Compound  Space group  Case  Method  Remark  Result
monoclinic hafnium dioxide  -  Sn-O pair (Sn_Hf–O_i), charge -1, spin 1/2, about C1 symmetry, nucleus: O with 3 Hf at 2.04 to 2.10 Å, 4.45 Å from the atom with the most spin  PBEsol on HSE06 geometries  this charge is never the stable one  a_iso(¹⁷O) -4.70 MHz; anisotropic part b of the ¹⁷O hyperfine interaction (A∥ = a_iso + 2b) -4.29 MHz; electric quadrupole interaction constant eQV_zz/h of O-17 -0.58 MHz; net spin within the atom's Voronoi cell 0.026 electrons
monoclinic gallia  -  Pb-for-Ga substitution (Pb_Ga), charge 0, spin 1/2, on the Ga site with 6 O at a mean 2.00 Å, about Cs symmetry, nucleus: O with 3 Ga at 1.86 to 2.07 Å and 1 Pb at 2.34 Å, 2.34 Å from the atom with the most spin, mean of 2 alike  DD-PBE0 on HSE06 geometries  this charge is never the stable one  a_iso(¹⁷O) -53.2 MHz; anisotropic part b of the ¹⁷O hyperfine interaction (A∥ = a_iso + 2b) -11.4 MHz; electric quadrupole interaction constant eQV_zz/h of O-17 -2.65 MHz; net spin within the atom's Voronoi cell 0.070 electrons
cubic yttrium(III) oxide  -  O-O pair (O_i–O_i), charge +1, spin 1/2, about C1 symmetry, nucleus: O with 4 Y at 2.27 to 2.32 Å, 2.68 Å from the atom with the most spin  r²SCAN on HSE06 geometries  in a test radical the isotropic part was over 25% off the all-electron value  a_iso(¹⁷O) -6.12 MHz; anisotropic part b of the ¹⁷O hyperfine interaction (A∥ = a_iso + 2b) -7.81 MHz
monoclinic zirconium oxide  -  C-La pair (C_O–La_Zr), charge 0, spin 1/2, on the O site with 4 Zr at a mean 2.21 Å, about C1 symmetry, nucleus: O with 4 Zr at 2.13 to 2.39 Å, 2.63 Å from the atom with the most spin  r²SCAN on HSE06 geometries  in a test radical the isotropic part was over 25% off the all-electron value  a_iso(¹⁷O) -11.8 MHz; anisotropic part b of the ¹⁷O hyperfine interaction (A∥ = a_iso + 2b) -4.15 MHz
periclase (magnesia)  -  B-B pair (B_Mg–B_Mg), charge +1, spin 1/2, about C2 symmetry, nucleus: O with 6 Mg at 2.01 to 2.15 Å, 4.04 Å from the atom with the most spin, mean of 2 alike  HSE06 hybrid DFT  this charge is never the stable one  a_iso(¹⁷O) -1.30 MHz; anisotropic part b of the ¹⁷O hyperfine interaction (A∥ = a_iso + 2b) -0.37 MHz; electric quadrupole interaction constant eQV_zz/h of O-17 -0.33 MHz; quadrupole asymmetry parameter 0.37; net spin within the atom's Voronoi cell 0.002 electrons; spin-up minus spin-down p occupation in the atom's PAW sphere 0.001 electrons
disilicon dinitride oxide  Cmc2_1  Al-P pair (Al_Si–P_Si), charge -1, spin 1/2, about C1 symmetry, nucleus: O with 1 P at 1.61 Å and 1 Al at 1.78 Å, 1.61 Å from the atom with the most spin  HSE06 hybrid DFT  this charge is never the stable one  a_iso(¹⁷O) -84.2 MHz; anisotropic part b of the ¹⁷O hyperfine interaction (A∥ = a_iso + 2b) -32.5 MHz; electric quadrupole interaction constant eQV_zz/h of O-17 -4.85 MHz; quadrupole asymmetry parameter 0.59; net spin within the atom's Voronoi cell 0.186 electrons; net s-electron spin within the atom's projector augmented-wave sphere 0.010 electrons
anatase titania  -  Co-for-Ti substitution (Co_Ti), charge -2, spin 3/2, about C2 symmetry, nucleus: O with 2 Ti at 1.86 to 1.87 Å and 1 Co at 2.13 Å, 2.13 Å from the atom with the most spin, mean of 2 alike  r²SCAN on HSE06 geometries  in a test radical the isotropic part was over 25% off the all-electron value  a_iso(¹⁷O) -12.8 MHz; anisotropic part b of the ¹⁷O hyperfine interaction (A∥ = a_iso + 2b) -2.86 MHz
argutite (germanium oxide)  -  Si-vacancy pair (Si_Ge–V_O), charge +1, spin 1/2, about C2v symmetry, nucleus: O with 3 Ge at 1.88 to 1.90 Å, 1.9 Å from the atom with the most spin, mean of 4 alike  PBEsol on HSE06 geometries  this charge is never the stable one  a_iso(¹⁷O) -45.7 MHz; anisotropic part b of the ¹⁷O hyperfine interaction (A∥ = a_iso + 2b) -5.01 MHz; electric quadrupole interaction constant eQV_zz/h of O-17 7.79 MHz; net spin within the atom's Voronoi cell 0.039 electrons
low quartz (silicon dioxide)  -  Zr-Cu pair (Zr_Si–Cu_i), charge 0, spin 1/2, about C1 symmetry, nucleus: O with 1 Si at 1.59 Å and 1 Zr at 1.94 Å, 4.05 Å from the atom with the most spin  HSE06 hybrid DFT  this charge is never the stable one  a_iso(¹⁷O) -13.4 MHz; anisotropic part b of the ¹⁷O hyperfine interaction (A∥ = a_iso + 2b) -0.81 MHz; electric quadrupole interaction constant eQV_zz/h of O-17 -2.70 MHz; quadrupole asymmetry parameter 0.15; net spin within the atom's Voronoi cell 0.008 electrons; net s-electron spin within the atom's projector augmented-wave sphere 0.001 electrons
HfSiO4  I41/amd  F on O's site next to a vacancy of O, charge -2, spin 1/2, about Cs symmetry, nucleus: O with 1 Si at 1.62 Å and 2 Hf at 2.11 to 2.25 Å, 3.91 Å from the atom with the most spin, mean of 2 alike  HSE06 hybrid DFT  -  a_iso(¹⁷O) -10.5 MHz; anisotropic part b of the ¹⁷O hyperfine interaction (A∥ = a_iso + 2b) -1.45 MHz; net spin within the atom's Voronoi cell 0.022 electrons; net s-electron spin within the atom's projector augmented-wave sphere 0.001 electrons; spin-up minus spin-down p occupation in the atom's PAW sphere 0.005 electrons
rutile SnO2  P42/mnm  In on Sn's site next to In on Sn's site, charge +1, spin 3/2, about C1 symmetry, nucleus: O with 1 Sn at 2.13 Å and 2 In at 2.22 to 2.29 Å, with the most spin  DD-PBE0 on HSE06 geometries  a lower, rearranged state exists; a state with opposed spins is lower; the ground state is unsure  a_iso(¹⁷O) -16.6 MHz; anisotropic part b of the ¹⁷O hyperfine interaction (A∥ = a_iso + 2b) -44.2 MHz; electric quadrupole interaction constant eQV_zz/h of O-17 -14.1 MHz; net spin within the atom's Voronoi cell 0.923 electrons
sapphire (aluminium oxide)  -  Cr-for-Al substitution (Cr_Al), charge -2, spin 5/2, about C3 symmetry, nucleus: O with 4 Al at 1.84 to 1.99 Å, 3.14 Å from the atom with the most spin, mean of 3 alike  r²SCAN on HSE06 geometries  in a test radical the isotropic part was over 25% off the all-electron value  a_iso(¹⁷O) -1.51 MHz; anisotropic part b of the ¹⁷O hyperfine interaction (A∥ = a_iso + 2b) -0.46 MHz